Simulation summary

formula & system & method & In–O(ligand carboxyl) bond distance (mean) [Å] & number of solute–outer water hydrogen bonds with the solute as donor & count of accepted hydrogen bonds from outer-sphere water \\
\hline
[In(C3H2O4)3]3- (solvent: water) & octahedral, singlet, ligand bound by 6 carboxyl O; ligand, in any protonation state: malonate & B3LYP-D4/C-PCM with 12 explicit outer waters & 2.173 & 0.00 & 11 \\